First-principles data

| Formula | System | Theory | Remark | ¹⁷O C_Q [MHz] |
|---|---|---|---|---|
| underdense amorphous InGaZnO4 of density 4.75 g/cm³ | O atom (bonded to 2 In and 2 Zn; 2.70 Å from the defect) at an O vacancy holding one H (charge +1; as H on metal; the missing O was bonded to 2 In, 1 Ga and 1 Zn; nearest metals Zn at 2.1 Å, Ga at 2.2 Å, In at 2.6 Å, In at 2.7 Å and Ga at 3.3 Å) | LAK on r2SCAN geometries | such values missed their lab check; a learned potential made the glass | -3.21 |